Simulation summary

| Crystal | Symmetry | Case | Method | Result | expt. |
|---|---|---|---|---|---|
| cubic Zr₃HfBa₄O₁₂ | #229 | +2% biaxial (001) strain at constant perpendicular cell length | DFT (LDA) | mean in-plane stress, positive in tension 7.860 GPa | - |
| tetragonal V₂BiTaO₁₀ | #75 | - | SevenNet-l3i5 (machine-learned potential) | lowest optical phonon at the zone centre (negative if imaginary) 37.16 cm⁻¹ | - |
| WC-type CrC | - | - | DFT-PBEsol | density 6.577 g/cm³; mean distance to the nearest neighbour 2.021 Å; lattice constant a 2.676 Å; lattice constant c 2.606 Å; mean distance from the Cr site to its 6 nearest neighbours 2.021 Å | - |
| TiN | - | constrained to the ScN lattice | rSCAN | net moment 0.00 μB/atom | - |
| orthorhombic SnO₂ | #60 | constrained to the TiO₂ lattice | DFT-PBEsol | mean electronic relative permittivity 4.142; long-wavelength refractive index (mean over directions) 2.035 | unstrained SnO2 (P42/mnm): electronic permittivity = 4.1 (approximate value), refractive index = 2 (at 589 nm) |
| Pt2AgZn | Pmmm | +2% biaxial strain in the (100) plane | optB88-vdW | volume 16.1 Å³/atom | - |
| tetragonal MnCaF₄ | #140 | - | DFT-PBE | lattice constant a 5.460 Å; lattice constant c 10.81 Å; density 3.526 g/cm³; mean distance to the nearest neighbour 2.135 Å; shortest distance from Mn to its first shell of neighbours 2.086 Å; longest distance from Mn to its first shell of neighbours 2.086 Å | - |
| trigonal Sn₄Cu₃Au | #164 | strained +3.6% in shear between [112̄0] and [11̄00] | DFT-r2SCAN | theoretical band gap 0.00 eV | - |
| trigonal ZrSiCSn | #156 | - | PET-MAD-S 1.6 (machine-learned potential) | elastic constant C11 123.6 GPa; elastic constant C12 75.98 GPa; elastic constant C13 56.15 GPa; elastic constant C33 297.5 GPa; elastic constant C44 -133.7 GPa | - |
| monoclinic SnGe₇Se₈ | #8 | +1% [100] uniaxial strain | rev-vdW-DF2 | volume 24.1 Å³/atom | - |
| tetragonal Hg₆CdCaS₈ | #111 | - | HSE06@PBE | theoretical band gap 1.00 eV | - |
| LaOBiS2 | - | sheet, -1.6% biaxial strain in its plane | DFT-PBE | ionization energy 5.19 eV | - |